Computed values

r²SCAN gives tetragonal HfTaAl₂ in P4/mmm a resistivity times mean free path, ρλ (along c) of 9.574 10⁻¹⁶ Ω m².
GGA-PBEsol gives ZnCrF6 in R-3 a volume of 12.2 Å³/atom.
GGA-PBEsol gives triclinic Zn₂Hf₂S₅O in P1 a volume of 18.9 Å³/atom.
TASK predicts that Li2MnSnSe4 in I-4 has a net magnetic moment of 0.00 μB/atom.
rVV10 predicts that orthorhombic Pb₂SO in Pmc2₁ has a volume of 25.1 Å³/atom.
HISS predicts that monoclinic Ba₄Pt in P2/m has a calculated band gap of 0.00 eV.
GGA-PBEsol predicts that K2Cd2SSe2 in C2/m (remark: without LO-TO splitting) has a highest zone-center phonon frequency of 335 cm-1.
r²SCAN gives monoclinic Ba₄SbI₂Cl₃ in Cm a volume of 44.2 Å³/atom.